At the r2SCAN level, Pt$_{9}$ZnIn$_{2}$ (P4/mmm) shows a nearest-neighbour Pt–Pt distance of 2.74 Å, a minimum platinum–zinc bond distance d$_{min}$ of 2.74 Å and a minimum platinum–indium bond distance d$_{min}$ of 2.81 Å.